r2SCAN meta-GGA run on cubic Laves phase TaCr₂ finished: Ta RMS displacement per axis at 298 K = 0.059 Å, Cr RMS displacement per axis at 298 K = 0.060 Å